Calculated properties

Crystal  Symmetry  Case  Functional  Remark  Result
amorphous In-Ga-Zn oxide (In:Ga:Zn = 1:1:2)  -  O atom (bonded to 1 In, 1 Ga and 1 Zn; 3.44 Å from the defect) at an O vacancy (charge +2; the missing O was bonded to 1 Ga and 2 Zn; nearest metals Zn at 2.4 Å, Zn at 2.5 Å, Ga at 3.0 Å, Zn at 3.1 Å and Ga at 3.3 Å)  HSE06 on r²SCAN geometries  such values missed their lab check; a learned potential made the glass  quadrupole coupling C_Q of ¹⁷O 6.24 MHz
CH3CH2I(a) → CH2CH2I(a) + H(a) on Ru(0001) precovered with 1.3 2,3-dimethylbutadiene/nm²  -  1.59 nm² cell, dmbd: 2,3-dimethylbutadiene  optB88-vdW//rev-vdW-DF2  the same calculation in rev-vdW-DF2 missed its lab check on clean surfaces' barriers; a reactant or product has no intact minimum; further bonds break past the saddle  activation barrier from the adsorbed reactant 0.14 eV
a layer of atomic N on the Rh(100) surface  -  10.4 N atoms/nm²  BEEF-vdW on rescaled rev-vdW-DF2 geometries  the same calculation in rev-vdW-DF2 missed its lab check on pure metals; metastable, as a structure with two adatoms bonded lies lower  mean adsorption energy per N atom (N taken from gaseous NH3 minus 3/2 H2, negative if exothermic) 1.02 eV
gaseous SeMe(tBu)  -  name: (tert-butyl)(methyl)selenium  ωB97M-V//ωB97X-D3(BJ)  not checked against measurements  adiabatic ionization energy 7.92 eV
beta-Ga2O3  C2/m  H interstitial adjacent to O-site N, on the O site with 3 Ga neighbours at a mean 1.87 Å, net spin 1 μB at charge +1 and 0 μB at charge 0, in a metastable form at charge +1  DD-r²SCAN  one charge is never the lowest (negative U); such barriers missed their lab check, and real ones can be far lower  classical capture barrier from the configuration-coordinate curves (electron capture at charge +1) 1.12 eV
α-cristobalite-type SiO2(101) with 4.9 CH3/nm² attached to surface silicon atoms  -  surface C atom (bonded to 3 H, and to O of the adsorbate; 3.1 Å above the adsorbate-free surface's top heavy atom) beside reacted RuO4 (turned into CH3O4Ru (with CH3 from the slab, on Si)), coverage 0.61 per nm²  PBEsol ΔSCF on r²SCAN+rVV10 geometries  its lab check passed, but had no case like this; other products may be lower  core-level C 1s binding energy (from the vacuum level of the adsorbate-free surface, calibrated to one measured line) 291.85 eV
w-AlN  -  Al vacancy adjacent to Al-site Sc, charge -2, spin 1/2, about C1 symmetry, nucleus: Sc with 5 N at 1.93 to 2.72 Å, part of the defect, 4.36 Å from the atom with the most spin  DD-PBE0 on HSE06 geometries  not checked against measurements  quadrupole coupling eQVzz/h of ⁴⁵Sc -32.0 MHz
aqueous PAA/HF oxidation of the edge Si(OH)F-Si bond on an H-terminated Si10 cage representing Si(100)  -  3 further explicit waters, etchant at 1 mol/L, its parts already together, multistep oxidation  LC-ωPBE-D3(BJ)/SMD//B3LYP-D4  this method missed its lab check  Gibbs energy of the reactant complex relative to the separated reactants (25 °C) 14.2 kJ/mol; Gibbs energy of the first intermediate relative to the separated reactants (adduct, 25 °C) 45.1 kJ/mol; Gibbs energy of the second intermediate relative to the separated reactants (adduct, 25 °C) 33.1 kJ/mol; Gibbs energy of the third transition state relative to the separated reactants (Si-O forms, Si-Si breaks, O-O breaks and 4 H transfers, 25 °C) 76.2 kJ/mol; Gibbs energy of the product complex relative to the separated reactants (25 °C) -509.7 kJ/mol
Ga replacing Hf near the interface of an amorphous HfO2 layer on amorphous In3GaZn2O8  -  1.4 Å into the amorphous HfO2 from interface 1, at a site bonded to 6 O  HSE  one site in one model; the glass itself may hold the carrier; this method missed its lab check  transition level above valence band of amorphous In3GaZn2O8 (0/-1) 0.18 eV; transition level below conduction band of amorphous In3GaZn2O8 (0/-1) 2.08 eV; transition level above valence band of amorphous HfO2 (0/-1) 0.61 eV; transition level below conduction band of amorphous HfO2 (0/-1) 4.95 eV
interstitial O near the interface of ZrO2/SiO2 on Si(001)  -  2.4 Å into the amorphous SiO2 from interface 3, the second interface of SiO2 with ZrO2, bonded to 2 Si at charge 0, bonded to 2 Si at charge -2  HISS  one site in one model; the defect moves or rebonds away from this site; not converged with the cell's size; the same calculation in HSE06 missed its lab check  effective correlation energy U (charge -1) -1.29 eV
the aqueous cleavage of the Si-Si bond of Si(SiH3)(OH)2-SiH3 (a cluster model of silicon) by F⁻  -  2 further explicit waters, etchant at 1 mol/L, associative path  ωB97M-V/SMD//B3LYP-D4  this method missed its lab check  Gibbs energy of the product complex relative to the separated reactants (25 °C) -93.9 kJ/mol
the reaction SiH3N(CH3)2* → N(CH3)2* + SiH3* on Co/Si-terminated CoSi(100) precovered with 3.2 Me-amd per nm²  -  1.56 nm² cell, Me-amd: N,N'-dimethylacetamidinate  optB88-vdW//rev-vdW-DF2  the same calculation in rev-vdW-DF2 missed its lab check on clean surfaces' barriers; the layer has a lower arrangement that the search missed; only an estimate, as no saddle converged  energy of the transition state relative to the gas-phase reactant 1.28 eV
HfF4(-111)  -  reaction Hf(NMe2)* + F* + Ga(NMe2)3(g) → Hf(NMe2)2* + GaF(NMe2)2(g) at a top Hf atom (originally bonded to 6 F), 1.78 nm² cell  HSE06-D3(BJ)//r²SCAN+rVV10  not checked against measurements; a state may be metastable  reaction energy of the ligand's uptake 0.17 eV
gas-phase ligand transfer Pt(CH3)2(1,5-cod) + SiH2Cl2 → PtH(CH3)(1,5-cod) + SiHCl2CH3  -  cod: 1,5-cyclooctadiene  r²SCAN-D4//ωB97X-D3(BJ)  not checked against measurements  reaction enthalpy at 298 K -54.8 kJ/mol
a Ga dangling bond (backed by three N) with Mg in place of the Ga near the interface of Si3N4 on the polar faces of Al0.25Ga0.75N  -  0.6 Å into the Al0.25Ga0.75N from interface 1, the metal face, (0001), of Al0.25Ga0.75N against Si3N4  r²SCAN  one site in one model; a metastable level in HSE06; the defect moves or rebonds away from this site; the same calculation in HSE06 missed its lab check  transition level above valence band of Al0.25Ga0.75N (-1/-2) 2.54 eV
Ti3SiC2  P63/mmc  one O atom captured by the Ti monovacancy, the lowest of the inequivalent Ti sites, O next to 3 Ti, one Si atom moved from its own site to a site of Ti  RPBE on rescaled r²SCAN geometries  not checked against measurements; the lowest interstitial has a host atom off its site, which may take a high barrier to reach; the lone vacancy reconstructs, with one Si atom moved from its own site to a site of Ti  binding energy of interstitial O to the vacancy (positive if they attract, without zero-point energy) 1.34 eV; binding energy of interstitial O to the vacancy (positive if they attract, with zero-point energy from r2SCAN) 1.34 eV